First-principles data

When Na₃AlAsP (space group C2/m) is calculated with GGA-PBEsol, the modulus of rigidity (Hill average) is 14.25 GPa, the Hill-averaged Young's modulus is 36.01 GPa, the ω_max(Γ) of the simulation cell is 384.1 cm-1, the mixing enthalpy with respect to Ibam Na₃AlAs₂ and Ibam Na₃AlP₂ is 1.377 meV atom⁻¹, the ν_H is 0.263 and the speed of sound (longitudinal, polycrystalline) is 4.280 km s⁻¹. When Hf2PdN (space group P63/mmc) is calculated with r²SCAN (remark: doubtful: two programs disagree under PBEsol), the ΔH_f is -1.18 eV atom⁻¹. We ran MS-B86bl on Mn₃ZnC (space group Pm-3m) (+2.4% biaxial strain in the (110) plane) and found that its cell volume per atom is 12.7 Å³/atom. We ran PET-MAD-S 1.6 (machine-learned potential) on MgScIrPt (space group F-43m) and found that its cell volume per atom is 16.0 Å³/atom. When MgCdZn₂S₄ (space group Amm2) is calculated with vdW-DF2, the calculated direct gap E_g,dir is 1.452 eV. When Ta2Se (space group P4/nmm) (+1% biaxial strain in the (001) plane) is calculated with HSE06+D3(BJ), the DOS within ~0.2 eV of E_F is 0.407 states/eV per atom, the strain energy per atom is 4.896 meV atom⁻¹ and the average in-plane normal stress (+ tensile, − compressive) is 4.338 GPa. When SrMoF₆ (space group I4/m) (+2% uniaxial strain along [110], other dimensions held) is calculated with r²SCAN (remark: doubtful: the run may have ended in a false, metastable or unconverged electronic or spin state), the minimum optical phonon frequency ω_min at the Γ point (imaginary modes negative) is -1739 cm-1. When Gd3ScS (space group Pm-3m) is calculated with optB86b-vdW+U, the net spin moment is 4.60 Bohr magnetons per atom. We ran HSE on SrAg₅Cd (space group I-4m2) (remark: doubtful: it includes the strain energy of another functional's geometry) and found that its ΔH_f is -0.17 eV atom⁻¹. We ran DFT-LDA on In₂BiSbS₂ (space group Cm) (remark: doubtful: it includes the strain energy of another functional's geometry) and found that its mixing enthalpy with respect to C2/m InSbS and C2/m InBiS is 0.060 meV atom⁻¹. When Rb₂LiBi (space group Cmcm) (+2% biaxial strain in the (001) plane) is calculated with HSE, the calculated band gap E_g is 0.73 eV. When Sc3GaInN5 (space group Imm2) is calculated with GGA-PBEsol (remark: doubtful: the cell and its end members may not have kept one structure), the mixing enthalpy with respect to Immm Sc₄InN₅ and Immm Ga₄InN₅ is 29.12 meV atom⁻¹. When Y2Ge2O7 (space group C2/m) (-1% biaxial strain in the (001) plane) is calculated with PBEsol+SOC (remark: without LO-TO splitting), the highest-frequency Γ mode without LO–TO splitting is 945 cm-1. We ran PET-MAD-S 1.6 (machine-learned potential) on TiMoCu (space group P4/nmm) (+1.5% biaxial strain in the (100) plane) and found that its strain energy per atom is 4.670 meV atom⁻¹ and its average in-plane normal stress (+ tensile, − compressive) is 3.447 GPa. We ran HSE on Cd₂Hg₂SSe₃ (space group P3m1) and found that its calculated direct gap E_g,dir is 0.601 eV. We ran MACE-MPA-0 (machine-learned potential) on BaSrHgSb₂ (space group Cmc2₁) and found that its ΔH_f is -0.82 eV atom⁻¹. When Al₂BPAs₂ (space group P3m1) (at 6 GPa) is calculated with LDA (VWN), the calculated band gap E_g is 0.52 eV. When Mg2CoAl3 (space group P63/mmc) is calculated with GGA-PBEsol, the DOS within ~0.4 eV of E_F is 0.505 states/eV per atom, the modulus of rigidity (Hill average) is 52.70 GPa, the Hill-averaged Young's modulus is 132.0 GPa, the C11 is 148.9 GPa, the C12 is 61.15 GPa and the C13 is 49.26 GPa. When Sc₂ZnAg (space group Fm-3m) is calculated with GGA-PBEsol, the cell volume per atom is 18.8 Å³/atom. We ran GGA-PBEsol on cuprite (Cu₂O) (+3% biaxial strain in the (110) plane) (remark: without LO-TO splitting) and found that its highest-frequency Γ mode without LO–TO splitting is 652 cm-1. In the lab, unstrained Cu2O (Pn-3m) shows a highest zone-centre phonon of 79 meV (Γ4- (Γ15-) mode). We ran GGA-PBEsol on CsRbCa₂Sb₂ (space group P4mm) and found that its bulk modulus B_0 is 19 GPa. When Sr₂YScPt₄Zn₂ (space group C222) is calculated with GGA-PBEsol, the ΔH_f is -0.82 eV atom⁻¹. When Sn₃Ge₈Pb (space group P3m1) (-2.25% biaxial strain in the (11-20) plane, other dimensions held) is calculated with GFN1-xTB (tight binding) (remark: without LO-TO splitting), the highest-frequency Γ mode without LO–TO splitting is 257 cm-1. When Ce4Mn4SiGe3 (space group I4mm) (at 10 GPa) is calculated with HSE, the calculated band gap E_g is 0.00 eV.